First-principles data

formula, space group, case, theory, average Fermi velocity [10⁵ m/s]
W2RuPt, P4/mmm, on the lattice of W2RuNi, r²SCAN-L, 6.728